orthorhombic W₃Mo (010) (space group Cmmm), 8.9 Å thick
functional: EAM (force field)
specific surface energy: 2.47 J/m²

delta′-Ti2N (space group I41/amd), (001) surface, 6.6 Å film
functional: rev-vdW-DF2
remark: doubtful: it includes the strain energy of another functional's geometry
specific surface energy: 2.14 J/m²

alpha-germanium(II) selenide, sheet, 1 monolayer
functional: r2SCAN+rVV10
orientationally averaged effective hole mass (harmonic average): 0.225 m_0

monoclinic Ga₃AlP₂As₂ (space group Cm)
functional: PET-OMAD-S (machine-learned potential)
ΔH_f: -0.38 eV/atom

VPtSi, (110) film, about 8 Å thick, orientation given in the ordered crystal's axes, with lead in place of the outermost silicon
functional: RPBE
CBM depth below vacuum: 4.21 eV

cubic Laves phase HfFe₂, neutral vacancy on the Hf sublattice, periodic cell with 24 atoms
functional: DFT (PBEsol)
density of electronic states g(E) within roughly 0.4 eV on either side of the Fermi level: 0.927 states/eV per atom
degree of spin polarisation around E_F: -4.72 %
total spin moment m_s of the cell: 24.48 μB
largest local magnetic moment (spin contribution): 1.942 μB

ScInAlN3 (space group Imm2), (010) surface, 4.5 Å film
functional: DFT (PBEsol)
specific surface energy: 0.99 J/m²

rhombohedral SnGe (space group R3̄m)
functional: r2SCAN meta-GGA
density of electronic states g(E) within roughly 0.4 eV on either side of the Fermi level: 0.167 states/eV per atom